First-principles data

NbPdSi in Pnma, (010) surface, 7.5 Å film / PBEsol / DOS within ~0.2 eV of EF: 0.783 states/eV per atom
HfWN in P3m1, (11-20) surface, 6.2 Å film / HSE12s+SOC / DOS within ~0.2 eV of EF: 0.325 states/eV per atom